Simulation summary

According to r2SCAN, tetragonal In7Si2 (P4/mmm) has a net magnetic moment of 0.00 μB/atom. According to r²SCAN+rVV10, ScTaO3S (P21/c) has a net magnetic moment of 0.00 μB/atom. According to r²SCAN+U, trigonal Sr2YMn2FeO9 (P3) has a net magnetic moment of 0.00 μB/atom. According to r2SCAN, Mn5Co2Al (P4/nmm) has a net magnetic moment of 0.45 μB/atom. At the r²SCAN+U level, triclinic Fe11O12 (P-1) shows a net magnetic moment of 0.00 μB/atom. According to r²SCAN+rVV10, VCu3P2 (C2/m) (remark: the magnetic order is undecided) has a net magnetic moment of 0.01 μB/atom. According to HSE06, rhombohedral BaLaNbVO6 (R-3) has a net magnetic moment of 0.00 μB/atom. At the r²SCAN+U level, triclinic Co3FeF12 (P-1) (remark: the magnetic order is undecided) shows a net magnetic moment of 0.02 μB/atom. At the r2SCAN level, orthorhombic SrTi2H6 (Pnma) shows a net magnetic moment of 0.00 μB/atom. At the r2SCAN level, Mg3Ga2O6 (Pmma) shows a net magnetic moment of 0.00 μB/atom. At the r²SCAN+U level, LiCoMnO4 (Imma) shows a net magnetic moment of 0.00 μB/atom. According to r2SCAN, CaFe3O4 (I-42m) (remark: the magnetic order is undecided) has a net magnetic moment of 0.50 μB/atom.